First-principles data

Within MACE-MPA-0 (machine-learned potential), Fe3PtPd4 (P4/mmm) is found to have a formation energy per atom of -0.09 eV atom⁻¹.

Pb2SnTiO6 (R3m) was studied in GGA-PBE (remark: doubtful: it includes the strain energy of another functional's geometry), where its formation energy per atom equals -1.83 eV atom⁻¹.

Within rev-vdW-DF2, GeSb2S4 (R3m) is found to have a formation energy per atom of -0.33 eV atom⁻¹.

Within PET-OMat-S (machine-learned potential), a sheet of CoPd5Cl2 is found to have a formation energy per atom of -0.11 eV atom⁻¹.